First-principles data

Q: What does DD-RSH-CAM give for Au_i in tetragonal hafnia (remark: the guest may have taken a host atom's site; this charge state isn't settled)?
A: The shortest Au–O bond length, q = -2 is 2.45 Å.

Task: estimate the DD-RSH-CAM result for Au_i in alpha-gallium(III) oxide (remark: the guest may have taken a host atom's site; this charge state isn't settled).
Answer: shortest Au–O bond length, q = +5 1.95 Å, shortest Au–O bond length, q = +4 1.98 Å, shortest Au–O bond length, q = +3 2.07 Å and shortest Au–O bond length, q = +2 2.06 Å